First-principles data

| Compound | Space group | Case | Functional | Remark | net magnetic moment μ [μB/atom] |
|---|---|---|---|---|---|
| CrTiNbN₃ | P3̄m1, no. 164 | P3̄m1-type order, 33% pairs of dissimilar atoms | MS2 | - | 0.4 |
| Mn3Fe3GaGe | P4mm | - | LDA | - | 1.6 |
| YFe₂B₂ | I4/mmm, no. 139 | (100) biaxial strain, ε = -1.5% | PBE | - | 0.3 |
| SrFeNO₂ | P4/mmm, no. 123 | 5 GPa | PBE | - | 0.4 |
| VNiSi | P6̄2m, no. 189 | - | PBE | not the ground state | 0.2 |
| PbFe4O7 | C2/c | - | PBE+U | - | 0.0 |
| σ-Ni₂P₂O₇ | - | - | PBE | not the ground state | 0.4 |
| Na2MnO2F | C2/m | - | PBE+U | - | 0.0 |